Calculated properties

Task: estimate the HSE result for a regular Si-Si bond near the interface of SiO2 on Si(001) (model 3) (1.6 Å into the Si from interface 1, total charge 0, reaction: Si-Si + H2S → Si-SH + H-Si) (remark: one path at one site in one model; an end point may not be fully relaxed; the products have a lower arrangement; not checked against measurements).
Answer: energy change from the isolated neutral site and gaseous H2S to the final state 2.08 eV